Co₂Si (Pnma), randomly located silicon vacancy defects (V_Si), 9% of Si sites or 3.1 defects per 100 total sites, initial magnetic moments parallel, no phonons, isotropic average by LDA + Kubo-Greenwood on PBEsol geometries (remark: may be somewhat high, as the method gives the perfect crystal a resistivity too; unreliable and perhaps mostly an artifact, as the method gives even the perfect crystal a sizable resistivity; the host has few or slow carriers, so it may be off severalfold; any ferromagnetism of this host is weak, and may not be real) -> single-spin-channel residual resistivity ρ0 (spin parallel to the initial magnetisation) 160 μΩ cm, ρ0↓ (↓ = spin antiparallel to the starting moments) 260 μΩ cm
amorphous Ga-Zn oxide (Ga:Zn = 5:1), O atom (bonded to 3 Ga; 2.77 Å from the defect) (the lower in coupling of 2 such) at an O vacancy holding one H (charge +1; as H on metal; the missing O was bonded to 2 Ga and 1 Zn; nearest metals Ga at 2.0 Å, Ga at 2.0 Å, Zn at 2.6 Å, Ga at 3.1 Å and Ga at 3.3 Å) by r²SCAN (remark: such values missed their lab check; a learned potential made the glass) -> electric quadrupole coupling constant C_Q of the O-17 nucleus 5.47 MHz, electric field gradient asymmetry parameter 0.57
hydroxylated HfO₂(1̄11) of the monoclinic phase, with 2.3 terminal and 2.3 bridging OH groups per nm², reaction O-H* + PCl3 → O-PCl2* + HCl (first ligand exchange), 1.31 nm² supercell by r2SCAN+rVV10 -> product bond length r(P–O) for the newly formed bond 1.52 Å
AlSb (F4̄3m), Pt atom occupying an Al lattice site by G₀W₀@r2SCAN + r2SCAN+rVV10 relaxation energies (remark: spin-orbit coupling matters here, and is left out; less sure for a partly filled d or f shell; not converged with the cell's size; not checked against measurements) -> (1+/0) charge transition level above the VBM 0.40 eV, (1−/2−) charge transition level above the VBM 1.40 eV
substitutional N on the O site near the interface of SiO₂ on the polar faces of Al₀.₂₅Ga₀.₇₅N, 2.2 Å into the a-SiO₂ layer from interface 1 with the (0001) metal face of Al₀.₂₅Ga₀.₇₅N, bonded to 2 Si by HSE (remark: one site in one model; includes a wider rearrangement of the stack; this method missed its lab check) -> Franck–Condon (vertical) charge transition level, +2 → +1, above the Al₀.₂₅Ga₀.₇₅N valence band edge 2.24 eV, E_relax after vertical transition (+2 → +1) 1.39 eV, Franck–Condon (vertical) charge transition level, +1 → +2, above the Al₀.₂₅Ga₀.₇₅N valence band edge -0.34 eV, E_relax after vertical transition (+1 → +2) 1.19 eV, offset ΔQ of the potential energy minima in the configuration coordinate diagram, +2/+1 2.4 amu^½ Å
hexagonal wurtzite Al₀.₆₇Sc₀.₃₃N(0001) slab between the Ti-terminated (111) surfaces of two TiN electrodes shorted together, 8 cation planes thick, ordered alloy with zigzag chains of the rarer cation, rock-salt TiN strained to fit the film, abrupt single-domain model, with 1/3 N removed and 1/3 O added for each outermost cation at its top interface, polarized toward the top interface, at the interface that the polarization points away from by r2SCAN+rVV10 (remark: not checked against measurements; the electrode is strained by up to 5.6%) -> distance between the film's outermost cation plane and the first electrode plane 2.46 Å, buckling of the interfacial electrode plane 0.08 Å, Bader charge per unit area of the electrode half nearer the interface 5.71 e/nm², average Bader charge of the film's outermost N atoms -2.18 e, maximum height of the film's N atoms above its outermost cation plane 0.84 Å
amorphous Hf2Si2O5N2, reaction Hf-O + HCl → Hf-Cl + H-O of one molecule with one Hf-O bond, at one 2.33 Å bond picked as typical, with the attacked Hf bonded to 5 O and 3 N, and the leaving O to 1 Si and 2 Hf at angles of 92° and 100° to the bond by r2SCAN+rVV10 (remark: a learned potential made the glass; other bonds change too; the molecule falls apart with no barrier; includes a lasting rearrangement of the glass) -> ZPE(products) − ZPE(free reactant molecule) − ZPE(empty glass) 0.16 eV
α-Al₂O₃ (R3̄c), Mo interstitial defect, spin state with total moment 3 μB for defect charge +3 and 2 μB for defect charge +2 by r²SCAN (remark: the same atoms are lower as another defect; such barriers missed their lab check, and real ones can be far lower) -> hole capture barrier Eb (classical, CCD, initial charge state q = +2) 0.15 eV, activation barrier for capture of a hole at charge +2, Marcus model 0.12 eV
AlNi (Pm3̄m), stretched along [100] with all other stress components relaxed to a constant 8 GPa hydrostatic pressure, stress and strain in excess of their hydrostatic values by r²SCAN (remark: past the first instability in r2SCAN) -> enthalpy change ΔH at a tensile strain of 37.5% 314.1 meV/atom
WSe₂ (2H polytype, P63/mmc) containing 6.7×10²⁰ C atoms per cm³ on 2.08% of its Se lattice sites, bulk layered structure, periodically repeated neutral impurities, r2SCAN+rVV10 lattice of the pure host, spin-orbit coupling not included by LAK on r2SCAN+rVV10 geometries (remark: not checked against measurements) -> E(lowest split CBM level, doped) − E_CBM(undoped) -0.604 eV, spectral weight (split conduction band edge, lowest level) 7 %, change in energy on doping of the second-lowest level arising from the conduction band edge splitting 0.036 eV, unfolding weight of the second CBM sublevel in order of increasing energy 67 %, doping-induced conduction band edge shift ΔEc for the third split level from the bottom 0.124 eV, w3 of the split conduction band minimum 13 %
amorphous In-Zn oxide (In:Zn = 5:1), O atom (bonded to 4 In; 3.05 Å from the defect) at an O vacancy (charge 0; the missing O was bonded to 3 In and 1 Zn; nearest metals In at 2.0 Å, In at 2.2 Å, In at 2.5 Å, Zn at 3.3 Å and In at 3.5 Å) by LAK on r2SCAN geometries (remark: such values missed their lab check; a learned potential made the glass; it may ionize in a larger cell) -> electric quadrupole coupling constant C_Q of the O-17 nucleus 1.90 MHz
diamond-cubic Ge (Fd3̄m), substitutional C dopant next to a single vacancy, measured cell parameters, net charge -3, electron spin 1/2, defect symmetry close to Cs by HSE -> integrated spin density summed over all C sites 0.61 electrons, integrated spin density summed over all Ge sites 0.39 electrons
Br/Si(100)-(2×1) with Br-Si-Si-Br dimers, etch step (*Si)2(*SiBr)SiBr + HF(g) → (*Si)2SiBrF + *SiHBr (HF breaking the Si-Si dimer bond), 1.18 nm² surface cell by r2SCAN+rVV10 (remark: its k-points omit Γ, so the gap may be too wide) -> slab valence band maximum (VBM) including surface states, relative to vacuum, before reaction -5.95 eV, E_LUMO − E_vac of the slab before reaction -4.47 eV
a-InGaZnO (In:Ga:Zn = 3:2:1), O atom (neighbours Ga at 1.88 Å (which has 3 O), Zn at 1.93 Å (4 O), Zn at 1.95 Å (4 O), In at 2.29 Å (6 O); 2.81 Å from the defect) at an O vacancy holding two H (charge 0; as two H on metals; the missing O was bonded to 1 In and 2 Ga; nearest metals Ga at 2.1 Å, In at 2.1 Å, Ga at 2.4 Å, Ga at 3.2 Å and In at 3.7 Å) by r²SCAN (remark: not checked against measurements; a learned potential made the glass; with the core hole its sign may differ) -> O 1s binding energy shift in the initial-state approximation, relative to the O mean in the pristine film 0.05 eV, initial-state oxygen 1s core-electron binding energy minus that of the same atom without the defect 0.23 eV
α-cristobalite SiO₂(101) with a single-silanol density of 4.9 nm⁻², reaction Al-O-H* + LaCp3 → Al-O-La(C5H5)2* + CpH (next cycle's ligand exchange; following O-H* + AlMe3 → O-AlMe2* + CH4 and then O-AlMe2* + H2O → O-AlMe(OH)* + CH4 and then O-AlMe(OH)* + H2O → O-Al(OH)2* + CH4; the grafted Al is bonded to one O and one OH of the surface), 1.63 nm² supercell by r2SCAN+rVV10 (remark: the reference surface relaxed to a lower form; the starting fragment isn't quite the equation's) -> TS bond length of the new H-C bond 1.37 Å, TS bond length of the new La-O bond 2.54 Å, saddle-point distance R(O···H) of the bond broken in the reaction 1.28 Å, La-C distance at the transition state (a bond that the reaction breaks, shortest of 5) 2.93 Å, La-C distance at the transition state (a bond that the reaction breaks, longest of 5) 3.17 Å, TS imaginary frequency (lower bound) 1020 cm^-1
F on O's site in amorphous In-Ga-Zn oxide (In:Ga:Zn = 2:1:1), at an O site originally bonded to Ga at 1.86 Å, Ga at 1.90 Å, In at 2.05 Å, Fermi level at the conduction band minimum, against ½F2 and ½O2 by HSE (remark: a learned potential made the glass; not checked against measurements; one site in one model; includes a lasting rearrangement of the glass) -> energy required to form the defect in charge state +1 -1.11 eV
CH₄ adsorbed on GaAs(110) with one OH on each top Ga and one H on each top As, not dissociated, surface concentration 0.74E14 cm-2 by r2SCAN+rVV10 (remark: the surface is metastable, as it has a lower form) -> adsorbate net charge from Bader analysis 0.00 e, vacuum level shift ΔE_vac due to adsorption -0.07 eV
exchange reaction WBr₅(g) + Al(CH₃)₂Cl(g) → WBr₄Cl(g) + Al(CH₃)₂Br(g) by collision-limit rate theory on CCSD(T)//ωB97X-D3(BJ) (remark: not checked against measurements; no saddle was found, and the real rate may be far lower; strong spin-orbit coupling is left out) -> upper limit to log₁₀ k at 100 °C (high-pressure limit, k in cm³ molecule⁻¹ s⁻¹) -10.3, upper limit to log₁₀ k at 200 °C (high-pressure limit, k in cm³ molecule⁻¹ s⁻¹) -10.1, upper limit to log₁₀ k at 300 °C (high-pressure limit, k in cm³ molecule⁻¹ s⁻¹) -10.0, upper limit to log₁₀ k at 400 °C (high-pressure limit, k in cm³ molecule⁻¹ s⁻¹) -9.9
amorphous InZnO_x (In/Zn = 1/5), O atom (neighbours Zn at 1.88 Å (which has 4 O), Zn at 1.92 Å (4 O), In at 2.09 Å (5 O)), defect-free, melt-quenched sample 1, broadened by 1 eV, energy scale aligned to the experimental peak of ZnO by r2SCAN with a full core hole (remark: such values missed their lab check; a learned potential made the glass) -> rising-edge energy at 0.25 Mb in the O K-edge absorption spectrum 530.97 eV, absorption-weighted mean photon energy ⟨E⟩ at the O K edge from 528 to 548 eV 538.58 eV, E_peak (O K-edge XAS, peak 1 of 5) 533.7 eV, O K-edge NEXAFS peak energy (2nd peak out of 5) 536.8 eV, hν at O K-edge XAS peak 3 of 5 541.7 eV, E_peak (O K-edge XAS, peak 4 of 5) 544.0 eV
rutile (TiO₂), O vacancy, spin state with total moment 0 μB for defect charge +2 and 1 μB for defect charge +1 by HISS (remark: depends on the cell's size; the host also self-traps holes; such values missed their lab check) -> vertical PL energy, valence band hole captured by the defect at q = +1 2.23 eV
germanium-doped InSb (F-43m) with a dopant concentration of 2.3×10²⁰ atoms/cm³ (1.56% of the indium replaced), neutral impurity under periodic boundary conditions, site-symmetry group -43m, cell constrained to the undoped r2SCAN+rVV10 lattice by r²SCAN (remark: not checked against measurements) -> interatomic distance from Ge averaged over its first nearest neighbors (1NN) 2.731 Å, magnitude of the Ge off-centring from the lattice site 0.00 Å, mean undoped-host bond length at the substitution site 2.824 Å
AbC BaC-stacked PtSSe on PtSe₂, with PtSSe ordered S-Pt-Se from the bottom, stacking notation starts at the bottom, capitals mark anions, common in-plane lattice imposed on the layers by HSE06 on r2SCAN+rVV10 geometries (remark: not checked against measurements) -> vacuum-aligned VBM (upper-side vacuum as zero, at 0.24 of the Γ-to-K path) -5.267 eV, fraction of the VBM state localized on layer 1 from the bottom 61 %, fraction of the VBM state localized on layer 2 from the bottom 39 %, conduction-band minimum E_CBM at fractional position 0.50 along Γ→M, with the vacuum level above set to zero -4.031 eV, share of the CBM partial charge density in layer 1 from the bottom 25 %, share of the CBM partial charge density in layer 2 from the bottom 75 %
reaction Al(N(CH3)2)2(dmap)* → Al(N(CH3)2)(dmap)* + N(CH3)2* on Al/Cu-terminated η2-CuAl(001) (axes b < c < a), dmap: 1-dimethylamino-2-propoxide by r2SCAN+rVV10//rev-vdW-DF2 (remark: the same calculation in rev-vdW-DF2 missed its lab check) -> energy barrier for the surface reaction from the adsorbed initial state 1.66 eV, transition-state energy referenced to the vapor-phase reactant -2.07 eV
Ga₂O₃ (amorphous), reaction Ga-O + HF → Ga-F + H-O of one molecule with one Ga-O bond, scission of a representative 2.01 Å bond, with 6 O around the attacked gallium and 3 Ga around the leaving oxygen, whose other bonds lie 107° and 131° from it by r2SCAN+rVV10 (remark: this method missed its lab check on reaction energies; a learned potential made the glass; other bonds change too; the search is unsure in glasses with a metal; the molecule falls apart with no barrier; the attacked bond doesn't fully break) -> ΔrE relative to the infinitely separated molecule and glass, negative if exoergic -0.45 eV